At the r2SCAN level, CuAl2-type NiTa2 (biaxial ε∥ = -2%, (100) plane) (remark: without LO-TO splitting) shows a maximum zone-center phonon frequency (no LO-TO splitting) of 372 1/cm.
According to optB88-vdW, S2Se4Sn2Zr (space group P-3m1) (remark: without LO-TO splitting) has a maximum zone-center phonon frequency (no LO-TO splitting) of 304 1/cm.
At the rVV10 level, Ti3S5Se (space group Cm) (on the lattice of Ge3S5Se) (remark: without LO-TO splitting) shows a maximum zone-center phonon frequency (no LO-TO splitting) of 332 1/cm.
At the GAM level, intermetallic MgZn8 (space group I4/mmm) (remark: without LO-TO splitting) shows a maximum zone-center phonon frequency (no LO-TO splitting) of 260 1/cm.
At the rVV10 level, GaGe3InTe6 (space group R3m) (fixed Ge3BiGaTe6 cell) (remark: without LO-TO splitting) shows a maximum zone-center phonon frequency (no LO-TO splitting) of 177 1/cm.
At the MACE-MPA-0 (machine-learned potential) level, ordered Mg0.2Zn0.8S0.4Se0.6 (space group R3m) (remark: without LO-TO splitting) shows a maximum zone-center phonon frequency (no LO-TO splitting) of 329 1/cm.
At the r2SCAN+D3(BJ)-ATM level, ordered Ba2PCl0.5Br0.5 (space group P2/m) (remark: without LO-TO splitting) shows a maximum zone-center phonon frequency (no LO-TO splitting) of 238 1/cm.
At the PBEsol level, As2Ga5N3 (space group R3m) (under 2.5 GPa) (remark: without LO-TO splitting) shows a maximum zone-center phonon frequency (no LO-TO splitting) of 639 1/cm.